Formula	Case	Theory	Remark	Result
HfO2 with an interfacial layer of SiO2 on Si0.75Ge0.25(001) strained to match silicon	mean line of the regular Si atoms inside the amorphous SiO2 on the channel's upper face in a stack	r²SCAN ΔSCF on HSE06 geometries	one small model of the interface; the alloy is an ordered stand-in; includes this model's interface dipole	Si 2p CEBE relative to E_v of Si0.75Ge0.25, calibrated using a single measured line 103.36 eV
metal-insulator-metal stack (amorphous SiO2, Ru(0001) electrodes, O excess of 1.1 atoms/nm²)	Si atom (bonded to 4 O at 1.61 to 1.65 Å; 2.7 Å into the amorphous SiO2 from the electrode's outer plane) in a stack	LAK ΔSCF on r²SCAN geometries	atoms' shifts narrowly missed their lab check; one small model of the interface; the oxide's binding energies are probably too high	XPS binding energy of Si 2p with respect to the Fermi level, calibrated to a single experimental line 102.17 eV
SiO2/Si(001) (biaxial strain: 1.5%, compressive)	mean line of the regular Si atoms inside the amorphous SiO2 in a stack	PBEsol ΔSCF on HSE06 geometries	one small model of the interface; includes this model's interface dipole	silicon 2p photoelectron binding energy E_b below the Si valence-band top, calibrated to one experimental reference line 103.55 eV
HfSiO4-on-silicon system with (001) substrate orientation	mean line of the regular Si atoms inside the amorphous HfSiO4 in a stack	PBEsol ΔSCF on HSE06 geometries	one small model of the interface; includes this model's interface dipole	silicon 2p photoelectron binding energy E_b below the Si valence-band top, calibrated to one experimental reference line 102.71 eV
amorphous layers of HfO2 and SiO2 between TiN(001) contacts with 1.7 × 10¹⁴ cm⁻² of additional oxygen	mean line of the regular Si atoms 3 to 5.5 Å from the metal in the amorphous SiO2 in a stack	r²SCAN ΔSCF	one small model of the interface; the oxide's binding energies are probably too high	XPS binding energy of Si 2p with respect to the Fermi level, calibrated to a single experimental line 103.44 eV
amorphous SiO2 between TaN(001) electrodes with 4.0 more O per nm²	mean line of the regular Si atoms 3 to 5.5 Å from the metal in the amorphous SiO2 in a stack	r²SCAN ΔSCF	one small model of the interface; the oxide's binding energies are probably too high	XPS binding energy of Si 2p with respect to the Fermi level, calibrated to a single experimental line 103.53 eV
amorphous SiO2 between Mo(110) electrodes with 1.8 more O per nm²	mean line of the regular Si atoms 3 to 5.5 Å from the metal in the amorphous SiO2 in a stack	LAK ΔSCF on r²SCAN geometries	one small model of the interface; the stack has a lower, rebuilt form; the oxide's binding energies are probably too high	XPS binding energy of Si 2p with respect to the Fermi level, calibrated to a single experimental line 103.87 eV